compound, symmetry, case, functional, remark, mean work function φ (upper and lower surfaces) [eV]
MoP, P-6m2, "free-standing 1.75 nm thick (0001) film, 11 atomic layers, both faces Mo-terminated, with 5.5 N atoms/nm² adsorbed in an ordered layer on the top face", DFT (r2SCAN), this method missed its lab check on elements' work functions, 4.49